We ran r²SCAN on Cd3HgZn2S6 (Cm) (+1.2% uniaxial strain along [100]) and found that its longest center-to-vertex distance in the S coordination polyhedron is 2.591 angstrom and its ⟨ε_⊥⟩ is -0.410 %.